Simulation summary

## Mn$_{2}$NiSi (P4/mmm, no. 123)
PBEsol+DMFT results
maximum long-time d-shell magnetic moment in the paramagnetic phase: 1.992 Bohr magnetons
largest equal-time local magnetic moment of any d shell: 2.643 Bohr magnetons

## In$_{6}$PAs$_{3}$Sb$_{2}$ (P3m1, no. 156)
DFT (r2SCAN) results
remark: without LO-TO splitting
maximum zone-center phonon frequency (no LO-TO splitting): 305 cm-1

## TaMnFeSn (F-43m)
hybrid DFT (HSE06) results
min. optical phonon freq. at Γ (imag. as negative): 166.4 cm-1

## CaY2Au3 (P4/mmm)
DFT (PBEsol) results
D(E) averaged from about 0.4 eV below to about 0.4 eV above E$_{F}$: 0.614 states/eV per atom

## Fe3Ga (Immm), +2% uniaxial strain along [010]
PBEsol+SOC results
D(E) averaged from about 0.2 eV below to about 0.2 eV above E$_{F}$: 0.672 states/eV per atom
maximum spin magnetic moment on a single atom: 2.355 Bohr magnetons
largest absolute orbital contribution to an atom's magnetic moment: 0.071 Bohr magnetons
measured: unstrained Fe3Ga (Fm-3m): ordered moment 2.18 μB (for Fe, 298 K, site D)

## ordered Hf$_{0.5}$Ti$_{0.5}$PdW (Imm2, no. 44), +2.25% axial strain along [010] at fixed cross-section
DFT (PBEsol) results
theoretical energy gap: 0.00 eV

## YAlGe (P$\bar{6}$m2, no. 187)
GAM results
remark: doubtful: it relaxed to a cell whose proportions differ from the given one's by over 8%
ρλ perpendicular to the c-axis: 17.21 10⁻¹⁶ Ω m²
ρλ along the c-axis: 8.097 10⁻¹⁶ Ω m²

## KNaMg2As2 (P4mm)
hybrid DFT (HSE06) results
min. optical phonon freq. at Γ (imag. as negative): 84.05 cm-1

## LiBa2CuO4 (P4/mmm)
HSEsol results
mean atomic volume: 14.7 A^3/atom

## 1T-PtS$_{2}$
PBEsol0 results
theoretical E$_{g}$ (direct): 2.386 eV

## Sr6Ca2N4Se (R3m), +1.6% biaxial strain in the (0001) plane, other dimensions held
r²SCAN+D4 results
theoretical E$_{g}$ (direct): 0.545 eV

## B2 PdIn, -0.8% axial strain in the [110] direction
DFT (r2SCAN) results
remark: without LO-TO splitting
maximum zone-center phonon frequency (no LO-TO splitting): 144 cm-1